DFT results

formula & symmetry & case & method & remark & result \\
\hline
Bi$_3$(TeO$_6$)(BO$_3$) & P6$_3$ & Te vacancy & r2SCAN with HSE06 band edges & - & unpaired electrons (charge -6) 0.00 \\
ordered In$_{0.875}$Al$_{0.125}$As & F$\bar{4}$3m & As-on-Al antisite & r2SCAN+rVV10 with HSE06 band edges & further charges may be stable & unpaired electrons (charge +2) 0.00; unpaired electrons (charge +1) 1; unpaired electrons (charge 0) 0.00 \\